| formula | symmetry | case | experiment | method | remark | result |
|---|---|---|---|---|---|---|
| TaVS5 | I4mm | - | - | DFT (LDA) | doubtful: it includes the strain energy of another functional's geometry | formation energy per atom -0.5 eV atom⁻¹ |
| Zr₄CAs₄ | I4/mmm, no. 139 | (001) biaxial strain, ε = -3.6% | - | PET-OMat-S (machine-learned potential) | - | minimum optical phonon frequency ω_min at the Γ point (imaginary modes negative) -31.07 cm⁻¹ |
| MoN (molybdenum mononitride) | P6₃/mmc, no. 194 | uniaxial [0001] strain of +2.4%, laterally clamped | - | DFT-PBEsol | doubtful: the average over energy may be far from the value at the Fermi level itself, and can even change the other way | average DOS within approximately ±0.2 eV of the Fermi level 0.399 states/eV per atom |
| benitoite-type barium zirconium silicate | - | (0001) biaxial strain, ε = -3% | unstrained BaZrSi3O9 (bazirite, P-6c2): density = 3.85 g/cm³ (synthetic); unstrained BaZrSi3O9 (benitoite structure, P-6c2): a = 6.755, c = 9.98 Å (X-ray powder diffraction) | DFT-PBE | - | unit-cell edge length a 6.642 angstrom; lattice parameter c 10.40 angstrom; crystallographic density D_x 3.817 g/cm3; ⟨d_NN⟩ 1.741 angstrom; minimum first-shell distance around O 1.624 angstrom; first-shell O bond distance (max.) 1.648 angstrom |